First-principles data

With DFT-r2SCAN, we obtain for the (01-14) surface of Sc3Co4Pd2In3 (P-3m1) a specific surface energy of 1.6 J m⁻². Calculations on the cubic Ga$_8$PbAs$_6$Te(111) surface (F-43m) with DFT-r2SCAN yield a specific surface energy of 0.5 J m⁻². Calculations on the cubic Mn$_3$CoGe(111) surface (P2$_1$3) with DFT-r2SCAN yield a specific surface energy of 1.6 J m⁻². Calculations on the hexagonal Mn$_5$FeGe$_3$(11-20) surface (P6$_3$/mcm) with DFT-r2SCAN yield a specific surface energy of 1.2 J m⁻². Calculations on the rhombohedral ScGaAl$_2$O$_6$(01-15) surface (R3) with DFT-r2SCAN yield a specific surface energy of 1.7 J m⁻². With DFT-r2SCAN, we obtain for the (001) surface plane of tetragonal LiGaS$_2$ (lithium gallium sulfide) (I-42d) a specific surface energy of 0.5 J m⁻². With DFT-r2SCAN, we obtain for the (21-30) surface plane of hexagonal ZrN (zirconium mononitride) (P6$_3$/mmc) a specific surface energy of 2.5 J m⁻². Calculations on the orthorhombic Zn$_3$TeSe$_2$(310) surface (Imm2) with r2SCAN+rVV10 yield a specific surface energy of 0.6 J m⁻². With DFT-r2SCAN, we obtain for the hexagonal Ti$_4$AlC$_3$(0001) surface (P6$_3$/mmc) a specific surface energy of 2.1 J m⁻². Calculations on the monoclinic ordered Ta$_{0.5}$Nb$_{1.5}$VSe$_8$S(001) surface (Pm) with r2SCAN+rVV10 yield a specific surface energy of 0.3 J m⁻². Calculations on the (10-10) surface of NaCrTe2 (P-3m1) with DFT-r2SCAN yield a specific surface energy of 0.5 J m⁻². With r2SCAN+U, we obtain for the (310) surface plane of tetragonal MnO$_2$ (manganese dioxide) (I4/m) a specific surface energy of 1.1 J m⁻². Calculations on the rhombohedral Nb$_2$V$_3$Ge(0001) surface (R-3m) with DFT-PBEsol yield a specific surface energy of 2.6 J m⁻². Calculations on the hexagonal Ta$_5$CN$_4$(10-11) surface (P-6m2) with DFT-r2SCAN yield a specific surface energy of 3.0 J m⁻². With DFT-r2SCAN, we obtain for the tetragonal BaCdO$_2$(001) surface (P4/mmm) (remark: perhaps lowered by a distortion) a specific surface energy of 0.7 J m⁻². Calculations on the tetragonal TiMoCo$_2$Ge$_2$(101) surface (P-4m2) (non-spin-polarized) with r2SCAN+rVV10 (remark: may be polar) yield a specific surface energy of 2.6 J m⁻².